DFT results

[r2SCAN+D3(BJ)] S3 Sb4 Te3 (C2/m), under biaxial strain of -2% in the (001) plane: cell parameter a = 20.25 Å, lattice parameter b = 4.002 Å, cell parameter along the c axis = 7.027 Å, volumetric mass density = 5.645 g/cm³, mean distance to the closest neighbouring atom = 2.753 Å, shortest Te nearest-neighbour distance = 2.937 Å